The reaction MoCl3(μ-O)* + H2 → MoHCl2(μ-O)* + HCl on Si(100)-(2×1), with one H on each dimer atom, carrying the product of MoOCl4 → MoOCl3* + Cl* (opening one of the surface's Si-Si bonds) (1.18 nm² cell) was studied in r2SCAN+rVV10 (remark: not checked against measurements; other bonds change too; the precursor's own reaction is doubtful), where its ΔE, separated reactants → adsorbed products equals 0.61 eV and its product desorption energy equals 0.32 eV.